[r²SCAN] cubic Al3Sc in Pm-3m, L12 structure, in tension along [211], other stresses relaxed: volume change at 1% tensile strain = 0.7 %, volume change at 2.5% tensile strain = 1.8 %, volume change at 5% tensile strain = 3.5 %, volume change at 7.5% tensile strain = 5.2 %, volume change at 10% tensile strain = 6.7 %, volume change at 12.5% tensile strain = 8.2 %
[r²SCAN] Si in Fd-3m, ordered Se-for-Si substitution (1 per 16 Si sites), neutral Si15Se cell of symmetry R3m, in shear on (111) along [11-2], other stresses relaxed (remark: the cell distorts with no load, and only one orientation of that was followed; a metastable form, as the cell has a lower one with no load): relative volume change at 1.4% shear strain = 0.0 %, relative volume change at 3.5% shear strain = 0.0 %, relative volume change at 7% shear strain = -0.1 %, relative volume change at 8.8% shear strain = -0.1 %, relative volume change at 10.5% shear strain = -0.2 %, relative volume change at 11.4% shear strain = -0.3 %
[r²SCAN] SiC in F-43m, in uniaxial strain normal to (100), lateral lattice held: volume change at 18% tensile strain = 18.0 %, volume change at 21% tensile strain = 21.0 %, volume change at 24% tensile strain = 24.0 %, volume change at 27% tensile strain = 27.0 %, volume change at 30% tensile strain = 30.0 %
[r²SCAN] cubic GaSb in F-43m, in tension along [100], other stresses relaxed: volume change at 30% tensile strain = 15.3 %, volume change at 32.5% tensile strain = 14.7 %
[r²SCAN] tetragonal TiO2 in I41/amd, anatase structure, in tension along [110], other stresses relaxed (remark: past the first instability in r2SCAN): volume change at 7.5% tensile strain = 1.5 %, volume change at 10% tensile strain = 2.1 %, volume change at 12.5% tensile strain = 2.8 %, volume change at 15% tensile strain = 3.6 %, volume change at 17.5% tensile strain = 4.4 %, volume change at 20% tensile strain = 5.4 %
[r²SCAN] cubic NaCl in Fm-3m, in shear on (110) along [1-10], other stresses relaxed (remark: past the first instability in r2SCAN): relative volume change at 14.9% shear strain = 4.1 %, relative volume change at 15.8% shear strain = 4.5 %, relative volume change at 16.6% shear strain = 5.0 %, relative volume change at 17.5% shear strain = 5.5 %, relative volume change at 18.4% shear strain = 6.0 %, relative volume change at 19.2% shear strain = 6.5 %
[r²SCAN] hexagonal CdS in P63mc, wurtzite structure, in shear on (0001) along [1-100], other stresses relaxed: relative volume change at 1.4% shear strain = 0.0 %, relative volume change at 3.5% shear strain = -0.1 %, relative volume change at 7% shear strain = -0.2 %, relative volume change at 10.5% shear strain = -0.5 %, relative volume change at 14% shear strain = -0.9 %, relative volume change at 17.5% shear strain = -1.5 %
[r²SCAN] Ge in Fd-3m, ordered O-for-Ge substitution (1 per 16 Ge sites), neutral Ge15O cell of symmetry Imm2, in shear on (111) along [11-2], other stresses relaxed (remark: the cell distorts with no load, and only one orientation of that was followed): relative volume change at 1.4% shear strain = 0.0 %, relative volume change at 3.5% shear strain = 0.0 %, relative volume change at 7% shear strain = 0.0 %, relative volume change at 10.5% shear strain = 0.0 %, relative volume change at 14% shear strain = 0.0 %, relative volume change at 17.5% shear strain = -0.2 %
[r²SCAN] orthorhombic Ag3Sn in Pmmn, D0a structure, axes b < c < a, in shear on (001) along [010], other stresses relaxed: relative volume change at 13.1% shear strain = 0.7 %, relative volume change at 14% shear strain = 0.8 %